First-principles data

Compound	Space group	Theory	Result
calcium iron titanium nitride CaFeTi₂N₄	Cmcm, #63	DFT (r2SCAN)	volume 10.9 Å³/atom
CsVH₂Br₈	P1̄, #2	r2SCAN+rVV10	volume 27.6 Å³/atom
Ba4Se3S	Pmmm	r2SCAN+rVV10	field gradient Vzz (S) 0.42 ×10²¹ V/m²; field gradient's asymmetry (S) 0.62; quadrupole coupling size (S) 0.711 MHz; highest NQR line (S) 0.377 MHz
BaSr3Pd8	R3m	DFT (r2SCAN)	interband ε2 (0.5 eV) 22; interband ε2 (0.75 eV) 24; interband ε2 (1 eV) 23; interband ε2 (1.25 eV) 25; interband ε2 (1.5 eV) 29; interband ε2 (2 eV) 24